Compound & Method & V$_{zz}$(Cs) [×10²¹ V/m²] & V$_{zz}$(Na) [×10²¹ V/m²] & V$_{zz}$(Sc) [×10²¹ V/m²] & V$_{zz}$(Br) [×10²¹ V/m²] & η$_Q$(Br) & Size of the Br NMR quadrupolar coupling C$_Q$ [MHz] \\
\hline
double perovskite ScNaCs$_2$Br$_6$ & r²SCAN+rVV10 & 0.00 & 0.00 & 0.00 & 12.5 & 0.00 & 93.0 \\